Compound; Case; Method; Zero-point energy correction to the activation energy from the adsorbed state [eV]; Zero-point energy correction to the transition-state energy relative to the separated reactants [eV]; ZPE shift of the initial-state adsorption energy (before reaction) [eV]; ZPE correction to the reaction energy, separated reactants → product [eV]
clean Si(001)-(2×1) surface; reaction SiH4(g) → SiH3* + H* (dissociative adsorption) at the two atoms of one dimer (bare Ge and bare Ge), slab model with a 2.36 nm² lateral cell; r2SCAN+rVV10; -0.05; -0.01; 0.04; 0.04